compound  space group  case  experiment  functional  remark  result
In3Li5O4  No. 6  at 4 GPa  -  PBE  -  mean density of states in a window of roughly ±0.4 eV centred on E_F 0.090 states/eV per atom
HfTi3Si4  No. 11  under uniaxial strain of -1.5% in the [100] direction  -  PBEsol  -  mean density of states in a window of roughly ±0.4 eV centred on E_F 0.388 states/eV per atom
TaWMo2Si8  No. 35  at 1.5 GPa  -  PBE  -  mean density of states in a window of roughly ±0.4 eV centred on E_F 0.238 states/eV per atom
WCr3O8  Cmmm  -0.8% biaxial strain in the (001) plane  -  PBEsol  -  mean density of states in a window of roughly ±0.4 eV centred on E_F 0.290 states/eV per atom; spin polarization ratio near the Fermi energy 69.86 %; max. atomic spin moment m_s 2.494 Bohr magnetons; strain energy 1.803 meV per atom; direction-averaged in-plane stress σ_ip (positive for tension) -3.280 GPa
RePtS2Te2  No. 44  -  -  rSCAN  -  mean density of states in a window of roughly ±0.4 eV centred on E_F 0.433 states/eV per atom
Ru3Cu2NiAl6  No. 65  -  -  rev-vdW-DF2  -  mean density of states in a window of roughly ±0.4 eV centred on E_F 0.291 states/eV per atom
W6AlSiC4  No. 187  -  -  PBE  -  mean density of states in a window of roughly ±0.4 eV centred on E_F 0.607 states/eV per atom
NbWHf2O8  Cm  on the lattice of NbWTi2O8  -  r²SCAN  -  mean density of states in a window of roughly ±0.4 eV centred on E_F 0.149 states/eV per atom
TaNbP2  No. 25  Pmm2 ordering, 38% unlike pairs  -  PBE  -  mean density of states in a window of roughly ±0.4 eV centred on E_F 0.224 states/eV per atom; relative energy vs. the Pmm2 ordering with 25% heteroatomic pairs -0.455 meV per atom
K3W4O12  No. 229  under uniaxial strain of +2% in the [001] direction  -  PBEsol  -  mean density of states in a window of roughly ±0.4 eV centred on E_F 0.177 states/eV per atom; strain energy 7.163 meV per atom; uniaxial stress σ (positive in tension) 9.041 GPa
Ta6AlSiC4  No. 187  -  -  r²SCAN  -  mean density of states in a window of roughly ±0.4 eV centred on E_F 0.311 states/eV per atom
Bi3InGa2N6  P3m1  -  -  AM05  -  mean density of states in a window of roughly ±0.4 eV centred on E_F 0.244 states/eV per atom
Si2GeC  No. 1  -  -  revPBE  -  mean density of states in a window of roughly ±0.4 eV centred on E_F 0.065 states/eV per atom
MnPd  Pm-3m  -  MnPd (CuAuI type, P4/mmm): ordered moment 4.4 μB (for Mn, 298 K, neutron diffraction)  LDA  -  mean density of states in a window of roughly ±0.4 eV centred on E_F 0.658 states/eV per atom; max. atomic spin moment m_s 3.502 Bohr magnetons
Ta2VMoS8  No. 25  -  -  r²SCAN+D3(BJ)  -  mean density of states in a window of roughly ±0.4 eV centred on E_F 0.509 states/eV per atom
NiS  No. 216  -  -  LDA  -  mean density of states in a window of roughly ±0.4 eV centred on E_F 0.937 states/eV per atom; maximum zone-centre vibrational frequency of the computational cell 380.5 cm-1
Ti7C3N4  No. 160  (11-20) biaxial strain, ε_∥ = +1.5%, ε_⊥ = 0  -  PBEsol  -  mean density of states in a window of roughly ±0.4 eV centred on E_F 0.325 states/eV per atom; strain energy 8.988 meV per atom; direction-averaged in-plane stress σ_ip (positive for tension) 9.744 GPa
TaNb2C3  C2/m  C2/m order with 39% unlike pairs  -  r²SCAN  -  mean density of states in a window of roughly ±0.4 eV centred on E_F 0.396 states/eV per atom; relative energy vs. the C2/m ordering with 44% heteroatomic pairs 0.291 meV per atom
Si7C9  No. 25  at 2 GPa  -  r²SCAN  -  mean density of states in a window of roughly ±0.4 eV centred on E_F 0.048 states/eV per atom
HfNb2VO8  No. 65  -  -  optB86b-vdW  doubtful: the average over energy may be far from the value at the Fermi level itself, and can even change the other way  mean density of states in a window of roughly ±0.4 eV centred on E_F 0.410 states/eV per atom
Ti2CuNiAl8  P4/mmm  -  -  r²SCAN  -  mean density of states in a window of roughly ±0.4 eV centred on E_F 0.668 states/eV per atom; spin polarization ratio near the Fermi energy -15.41 %; max. atomic spin moment m_s 0.520 Bohr magnetons
Hg4Cr2As3I3  Pm  -0.75% biaxial strain in the (100) plane  -  PBEsol  -  mean density of states in a window of roughly ±0.4 eV centred on E_F 0.246 states/eV per atom; spin polarization ratio near the Fermi energy 70.78 %; max. atomic spin moment m_s 3.776 Bohr magnetons; strain energy 0.466 meV per atom; direction-averaged in-plane stress σ_ip (positive for tension) -0.247 GPa
Pt3PdSi2  Amm2  -  -  PBEsol  -  mean density of states in a window of roughly ±0.4 eV centred on E_F 0.185 states/eV per atom
HfW2TiO8  No. 6  under uniaxial strain of -3% in the [010] direction  -  PBEsol  -  mean density of states in a window of roughly ±0.4 eV centred on E_F 0.332 states/eV per atom; strain energy 10.44 meV per atom; uniaxial stress σ (positive in tension) -9.784 GPa
HfTi5N6  P-1  -1.2% biaxial strain in the (100) plane  -  PBE  doubtful: it relaxed to a cell whose proportions differ from the given one's by over 8%  mean density of states in a window of roughly ±0.4 eV centred on E_F 0.402 states/eV per atom; strain energy 5.771 meV per atom; direction-averaged in-plane stress σ_ip (positive for tension) -8.134 GPa
CuF2  -  free-standing 2D crystal, keeping the AgF2 lattice  -  LDA  -  mean density of states in a window of roughly ±0.4 eV centred on E_F 0.439 states/eV per atom; spin polarization ratio near the Fermi energy -18.40 %; max. atomic spin moment m_s 0.499 Bohr magnetons
Pt2Hg2O7  No. 227  under uniaxial strain of +2% in the [001] direction  -  AM05  doubtful  mean density of states in a window of roughly ±0.4 eV centred on E_F 0.508 states/eV per atom
TiTaNbC3  No. 164  P-3m1 ordering, 33% unlike pairs  -  LDA  -  mean density of states in a window of roughly ±0.4 eV centred on E_F 0.317 states/eV per atom
ZrTi3Se8  P-4m2  -1% biaxial strain in the (100) plane  -  PBEsol  -  mean density of states in a window of roughly ±0.4 eV centred on E_F 0.435 states/eV per atom; strain energy 2.126 meV per atom; direction-averaged in-plane stress σ_ip (positive for tension) -1.395 GPa
TaNb2MoCo8  No. 115  -  -  rev-vdW-DF2  -  mean density of states in a window of roughly ±0.4 eV centred on E_F 1.611 states/eV per atom; spin polarization ratio near the Fermi energy -5.82 %; max. atomic spin moment m_s 0.263 Bohr magnetons
Ti2SiGe3  No. 5  -  -  r²SCAN  -  mean density of states in a window of roughly ±0.4 eV centred on E_F 0.334 states/eV per atom
NiSe  No. 225  -  -  LDA  -  mean density of states in a window of roughly ±0.4 eV centred on E_F 0.714 states/eV per atom; polycrystalline shear modulus in the Voigt-Reuss-Hill approximation 41.48 GPa; polycrystalline Young's modulus (Hill) 113.6 GPa; C11 198.8 GPa; C12 103.4 GPa; C13 130.8 GPa